Calculated properties

AlN, Li–Li defect pair (Li_Al–Li_Al), charge -1, spin 1/2, about C1 symmetry, nucleus: N with 1 N at 1.40 Å, 1 Li at 1.95 Å and 2 Al at 1.95 Å, with the most spin
functional: r2SCAN on HSE06 geometries
remark: the ground state is unsure
¹⁴N NQCC: -4.42 MHz
spin density integrated over the atom's Voronoi cell: 0.431 electrons

monoclinic ZrO2 [P21/c], Os on Zr's site, charge 0, spin 1, about C1 symmetry, nucleus: Zr with 7 O at 2.04 to 2.31 Å, 3.41 Å from the atom with the most spin
functional: hybrid DFT (HSE06)
remark: hardly checked against measurements for such a metal; the isotropic part is numerically unsure by about 3 MHz; the isotropic part lacks core polarization
smallest-magnitude principal value of the ⁹¹Zr hyperfine tensor: -5.50 MHz
A(⁹¹Zr) principal value (middle in magnitude): -6.00 MHz
largest-magnitude principal value of the ⁹¹Zr hyperfine tensor: -7.45 MHz